Crystal  Case  Method  Remark  Result
Si(100)-(2×1):F with one F per dimer atom  etch step (*Si)2(*SiF)SnF + F2(g) → (*Si)2SnF2 + *SiF2 (F2 breaking the Sn-Si dimer bond; Sn in place of the reacting Si atom), 1.18 nm² surface cell  HSE06-D3(BJ)//r2SCAN+rVV10  its k-points omit Γ, so the gap may be too wide  calculated Eg of the thin slab before reaction, surface states included 1.84 eV; pre-reaction highest occupied energy level of the slab with respect to vacuum -7.20 eV; position of the slab's lowest empty level prior to reaction, with the vacuum level set to zero -5.36 eV; calculated thin-slab E_gap incl. surface states after reaction and desorption of any volatile product 1.85 eV; E_HOMO of the reacted slab (E_vac = 0, any gas product removed) -7.29 eV; vacuum-aligned lowest unoccupied level of the product slab, free of gaseous products -5.44 eV
α-quartz SiO2 (10-10) slab, vicinal silanol coverage 7.6 nm⁻²  etch step (*O)2SiF2 + Cl2(g) → (*O)SiClF2 + *OCl (Cl2 breaking the Si-O back bond; once the site has reacted with 1 HF), 1.31 nm² surface cell  HSE06-D3(BJ)//r2SCAN+rVV10  -  calculated Eg of the thin slab before reaction, surface states included 7.31 eV; pre-reaction highest occupied energy level of the slab with respect to vacuum -9.23 eV; position of the slab's lowest empty level prior to reaction, with the vacuum level set to zero -1.92 eV; calculated HOMO–LUMO gap of the thin slab at the transition state, including surface states 4.61 eV; calculated energy gap Eg of the thin slab with its surface states after reaction, before product desorption 5.66 eV
otherwise clean Si(001)-2×1 with a top layer of Ge  reaction CH2* → CH* + H* (decomposition of an adsorbed fragment; the group's H moves to a surface Ge atom that is two bonds from its site) bridging the two atoms of one dimer (Ge and Ge), 2.36 nm² supercell  r2SCAN+rVV10  its k-points omit Γ, so the gap may be too wide  calculated thin-slab Eg including surface states prior to reaction 0.71 eV; calculated HOMO–LUMO gap of the thin slab at the TS (including surface states) 0.59 eV; calculated band gap Eg of the thin slab with its surface states in the product-adsorbed configuration 0.71 eV
β-Si3N4(0001) slab with 6.0 NH2 and 6.0 NH surface sites per nm²  reaction N-W(NtBu)2(NMe2)* + NH3 + NH3 → N-W(NtBu)2(NH2)* + HNMe2 + NH3 (co-reactant's ligand exchange; following N-H* + W(NtBu)2(NMe2)2 → N-W(NtBu)2(NMe2)* + HNMe2; the grafted W is bonded to one NH of the surface), 1.50 nm² supercell  HSE06-D3(BJ)//r2SCAN+rVV10  -  calculated thin-slab Eg including surface states prior to reaction 4.07 eV; vacuum-aligned highest occupied eigenvalue of the initial slab -4.93 eV; slab ε_LUMO referenced to the vacuum level (before reaction) -0.86 eV; calculated HOMO–LUMO gap of the thin slab at the TS (including surface states) 3.83 eV; calculated E_gap (thin slab, incl. surface states, after reaction, any gas product removed) 4.01 eV; post-reaction HOMO level of the slab relative to E_vac (any gaseous by-product removed) -4.90 eV
bare GaN(10-10)  etch step SOCl2(g) → Cl (on 1 Ga) + SOCl (on 1 Ga and 1 N) (SOCl2 breaking its S-Cl bond), 0.99 nm² cell  r2SCAN+rVV10  -  calculated Eg of the thin slab before reaction, surface states included 1.91 eV
hydroxylated α-Al2O3(0001) with 15.3 bridging OH per nm²  reaction O-H* + AlH3(NMe3) → O-AlH2(NMe3)* + H2 (first ligand exchange), 1.37 nm² supercell  HSE06-D3(BJ)//r2SCAN+rVV10  -  calculated thin-slab Eg including surface states prior to reaction 5.65 eV; vacuum-aligned highest occupied eigenvalue of the initial slab -6.32 eV; slab ε_LUMO referenced to the vacuum level (before reaction) -0.67 eV; calculated E_gap (thin slab, incl. surface states, after reaction, any gas product removed) 5.41 eV; post-reaction HOMO level of the slab relative to E_vac (any gaseous by-product removed) -5.93 eV; lowest unoccupied energy level of the product slab with respect to vacuum, without any gaseous by-product -0.51 eV
hydroxylated monoclinic HfO2(001), with 7.6 bridging OH per nm²  reaction O-H* + O-GaMe2* → (O)2GaMe* + CH4 (later ligand exchange; following O-H* + GaMe3 → O-GaMe2* + CH4; the grafted Ga is bonded to two O of the surface), 1.06 nm² cell  HSE06-D3(BJ)//r2SCAN+rVV10  -  calculated thin-slab Eg including surface states prior to reaction 5.11 eV; vacuum-aligned highest occupied eigenvalue of the initial slab -7.05 eV; slab ε_LUMO referenced to the vacuum level (before reaction) -1.94 eV
Ge(100)-(2×1):Br with one Br per dimer atom  etch step H(g) → H (on the site's neighbour Ge), with the surface's Ge-Ge parted (the first reaction of H• near the Ge-Ge back bond of (*Ge)2(*GeBr)GeBr), 1.28 nm² surface cell  HSE06-D3(BJ)//r2SCAN+rVV10  its k-points omit Γ, so the gap may be too wide  calculated Eg of the thin slab before reaction, surface states included 1.64 eV; pre-reaction highest occupied energy level of the slab with respect to vacuum -6.30 eV; position of the slab's lowest empty level prior to reaction, with the vacuum level set to zero -4.66 eV; calculated energy gap Eg of the thin slab with its surface states after reaction, before product desorption 0.87 eV
OH-functionalized amorphous InGaZnO4 (6.9 groups/nm²)  reaction O-H* + InCp → O-In* + CpH (first ligand exchange), 1.16 nm² supercell  HSE06-D3(BJ)//r2SCAN+rVV10  one patch of a glass that a learned potential made  calculated thin-slab Eg including surface states prior to reaction 3.00 eV; vacuum-aligned highest occupied eigenvalue of the initial slab -6.69 eV; slab ε_LUMO referenced to the vacuum level (before reaction) -3.68 eV; calculated HOMO–LUMO gap of the thin slab at the TS (including surface states) 1.79 eV; calculated E_gap (thin slab, incl. surface states, after reaction, any gas product removed) 2.55 eV; post-reaction HOMO level of the slab relative to E_vac (any gaseous by-product removed) -6.21 eV
pristine (-111) facet of monoclinic-phase ZrO2  etch step Br2(g) → Br (on 1 O) + Br (on 1 Zr) (Br2 breaking its Br-Br bond), 1.33 nm² surface cell  HSE06-D3(BJ)//r2SCAN+rVV10  -  calculated Eg of the thin slab before reaction, surface states included 5.25 eV; pre-reaction highest occupied energy level of the slab with respect to vacuum -7.57 eV; position of the slab's lowest empty level prior to reaction, with the vacuum level set to zero -2.32 eV; calculated HOMO–LUMO gap of the thin slab at the transition state, including surface states 3.39 eV; calculated energy gap Eg of the thin slab with its surface states after reaction, before product desorption 3.37 eV
AlN(10-10) with each topmost Al capped by one NH2 and each topmost N by one H  etch step *NH + HCl(g) → Cl (held as an anion, near the surface but with no covalent bond to it) + *NH-H (HCl splitting its H-Cl bond), 0.93 nm² surface cell  r2SCAN+rVV10  -  calculated Eg of the thin slab before reaction, surface states included 4.14 eV